First-principles data

C5H8N4O4 [Cc]
functional: r²SCAN+rVV10 shifted to the HSE06 gap
long-wavelength limit of the optical refractive index n_∞: 1.65
ε_∞: 2.71
refractive index at a wavelength of 589 nm: 1.67
zero-frequency electronic birefringence Δn(0): 0.219
optical birefringence at 589 nm: 0.234
V_d: 41

Na2BaMn(PO4)2 [P-3m1]
functional: r²SCAN+U shifted to the HSE06 gap
long-wavelength limit of the optical refractive index n_∞: 1.66
ε_∞: 2.76
refractive index at a wavelength of 589 nm: 1.68
zero-frequency electronic birefringence Δn(0): 0.022
optical birefringence at 589 nm: 0.022
V_d: 65

CsBaVS4 [P21/m]
functional: r²SCAN+rVV10 shifted to the HSE06 gap
long-wavelength limit of the optical refractive index n_∞: 2.28
ε_∞: 5.20
refractive index at a wavelength of 589 nm: 2.49
zero-frequency electronic birefringence Δn(0): 0.121
optical birefringence at 589 nm: 0.189
direct-transition absorption onset at α = 1 × 10⁴ cm⁻¹: 2.64 eV

ordered Mg0.5Zn0.5SiP2 [I-4]
functional: r²SCAN shifted to the HSE06 gap
long-wavelength limit of the optical refractive index n_∞: 2.89
ε_∞: 8.37
refractive index at a wavelength of 589 nm: 3.17
zero-frequency electronic birefringence Δn(0): 0.009
optical birefringence at 589 nm: 0.024
direct-transition absorption onset at α = 1 × 10⁴ cm⁻¹: 2.80 eV

Cs3VBr6 [R-3c]
functional: r²SCAN+U+rVV10 shifted to the HSE06 gap
long-wavelength limit of the optical refractive index n_∞: 1.72
ε_∞: 2.97
refractive index at a wavelength of 589 nm: 1.77
zero-frequency electronic birefringence Δn(0): 0.010
optical birefringence at 589 nm: 0.011
V_d: 21

C6H12F6N2OSi [P21]
functional: r²SCAN+rVV10 shifted to the HSE06 gap
long-wavelength limit of the optical refractive index n_∞: 1.58
ε_∞: 2.48
refractive index at a wavelength of 589 nm: 1.60
zero-frequency electronic birefringence Δn(0): 0.153
optical birefringence at 589 nm: 0.168
V_d: 36

Sr6Bi3As [P21/c]
functional: r²SCAN+rVV10 shifted to the HSE06 gap
long-wavelength limit of the optical refractive index n_∞: 2.99
ε_∞: 8.96
refractive index at a wavelength of 589 nm: 3.69
zero-frequency electronic birefringence Δn(0): 0.079
optical birefringence at 589 nm: 0.272
direct-transition absorption onset at α = 1 × 10⁴ cm⁻¹: 1.02 eV

SrMgSbBr [R-3m]
functional: r²SCAN+rVV10 shifted to the HSE06 gap
long-wavelength limit of the optical refractive index n_∞: 2.49
ε_∞: 6.20
refractive index at a wavelength of 589 nm: 2.78
zero-frequency electronic birefringence Δn(0): 0.065
optical birefringence at 589 nm: 0.141
direct-transition absorption onset at α = 1 × 10⁴ cm⁻¹: 2.84 eV

GaPO2S2 [C2]
functional: r²SCAN shifted to the HSE06 gap
long-wavelength limit of the optical refractive index n_∞: 1.94
ε_∞: 3.77
refractive index at a wavelength of 589 nm: 1.99
zero-frequency electronic birefringence Δn(0): 0.126
optical birefringence at 589 nm: 0.145
V_d: 29

PbBiS2Br [P21/m]
functional: r²SCAN+rVV10 shifted to the HSE06 gap
long-wavelength limit of the optical refractive index n_∞: 2.77
ε_∞: 7.68
refractive index at a wavelength of 589 nm: 3.13
zero-frequency electronic birefringence Δn(0): 0.436
optical birefringence at 589 nm: 0.659
direct-transition absorption onset at α = 1 × 10⁴ cm⁻¹: 2.51 eV

CaRuO4F [C2/m]
functional: r²SCAN shifted to the HSE06 gap
long-wavelength limit of the optical refractive index n_∞: 1.95
ε_∞: 3.82
refractive index at a wavelength of 589 nm: 2.07
zero-frequency electronic birefringence Δn(0): 0.129
optical birefringence at 589 nm: 0.248
direct-transition absorption onset at α = 1 × 10⁴ cm⁻¹: 1.65 eV

C15H15Br2Cu2N3O3 [P-1]
functional: r²SCAN+rVV10 shifted to the HSE06 gap
long-wavelength limit of the optical refractive index n_∞: 1.89
ε_∞: 3.58
refractive index at a wavelength of 589 nm: 2.06
zero-frequency electronic birefringence Δn(0): 0.378
optical birefringence at 589 nm: 0.620
direct-transition absorption onset at α = 1 × 10⁴ cm⁻¹: 2.30 eV

KAgZrTe3 [P21/m]
functional: r²SCAN+rVV10 shifted to the HSE06 gap
long-wavelength limit of the optical refractive index n_∞: 3.14
ε_∞: 9.88
refractive index at a wavelength of 589 nm: 3.66
zero-frequency electronic birefringence Δn(0): 0.576
optical birefringence at 589 nm: 1.141
direct-transition absorption onset at α = 1 × 10⁴ cm⁻¹: 0.90 eV

TlBiMgBr6 [P-31c]
functional: r²SCAN+rVV10 shifted to the HSE06 gap
long-wavelength limit of the optical refractive index n_∞: 2.08
ε_∞: 4.34
refractive index at a wavelength of 589 nm: 2.19
zero-frequency electronic birefringence Δn(0): 0.033
optical birefringence at 589 nm: 0.038
V_d: 14

La2Th2O7 [P-4m2]
functional: r²SCAN shifted to the HSE06 gap
long-wavelength limit of the optical refractive index n_∞: 2.02
ε_∞: 4.09
refractive index at a wavelength of 589 nm: 2.06
zero-frequency electronic birefringence Δn(0): 0.020
optical birefringence at 589 nm: 0.023
V_d: 37

C4H10O3S [P21/c]
functional: r²SCAN+rVV10 shifted to the HSE06 gap
long-wavelength limit of the optical refractive index n_∞: 1.62
ε_∞: 2.63
refractive index at a wavelength of 589 nm: 1.64
zero-frequency electronic birefringence Δn(0): 0.051
optical birefringence at 589 nm: 0.054
V_d: 58

Cd(NO3)2·4H2O [Fdd2]
functional: r²SCAN+rVV10 shifted to the HSE06 gap
long-wavelength limit of the optical refractive index n_∞: 1.59
ε_∞: 2.53
refractive index at a wavelength of 589 nm: 1.61
zero-frequency electronic birefringence Δn(0): 0.107
optical birefringence at 589 nm: 0.113
V_d: 49

CsBe2VCl8 [R-3]
functional: r²SCAN+U+rVV10 shifted to the HSE06 gap
long-wavelength limit of the optical refractive index n_∞: 1.82
ε_∞: 3.30
refractive index at a wavelength of 589 nm: 1.87
zero-frequency electronic birefringence Δn(0): 0.001
optical birefringence at 589 nm: 0.004
V_d: 15

C6H20N2O9Pt [P-1]
functional: r²SCAN+rVV10 shifted to the HSE06 gap
long-wavelength limit of the optical refractive index n_∞: 1.66
ε_∞: 2.75
refractive index at a wavelength of 589 nm: 1.68
zero-frequency electronic birefringence Δn(0): 0.071
optical birefringence at 589 nm: 0.075
V_d: 43

Cs2MnSnTe4 [Fddd]
functional: r²SCAN+rVV10 shifted to the HSE06 gap
long-wavelength limit of the optical refractive index n_∞: 2.47
ε_∞: 6.12
refractive index at a wavelength of 589 nm: 2.92
zero-frequency electronic birefringence Δn(0): 0.230
optical birefringence at 589 nm: 0.345
direct-transition absorption onset at α = 1 × 10⁴ cm⁻¹: 1.73 eV

NaMnMoF6 [P-31c]
functional: r²SCAN+U shifted to the HSE06 gap
long-wavelength limit of the optical refractive index n_∞: 1.51
ε_∞: 2.29
refractive index at a wavelength of 589 nm: 1.53
zero-frequency electronic birefringence Δn(0): 0.040
optical birefringence at 589 nm: 0.042
V_d: 61

Y4SeS5 [Immm]
functional: r²SCAN+rVV10 shifted to the HSE06 gap
long-wavelength limit of the optical refractive index n_∞: 2.47
ε_∞: 6.09
refractive index at a wavelength of 589 nm: 2.64
zero-frequency electronic birefringence Δn(0): 0.062
optical birefringence at 589 nm: 0.130
direct-transition absorption onset at α = 1 × 10⁴ cm⁻¹: 2.37 eV

Tl2ReI2Cl4 [C2/m]
functional: r²SCAN+rVV10 shifted to the HSE06 gap
long-wavelength limit of the optical refractive index n_∞: 2.27
ε_∞: 5.15
refractive index at a wavelength of 589 nm: 2.44
zero-frequency electronic birefringence Δn(0): 0.071
optical birefringence at 589 nm: 0.130
direct-transition absorption onset at α = 1 × 10⁴ cm⁻¹: 2.56 eV

Cs4Ce3NdS8 [R-3m]
functional: r²SCAN+rVV10 shifted to the HSE06 gap
long-wavelength limit of the optical refractive index n_∞: 2.01
ε_∞: 4.06
refractive index at a wavelength of 589 nm: 2.07
zero-frequency electronic birefringence Δn(0): 0.069
optical birefringence at 589 nm: 0.082
V_d: 22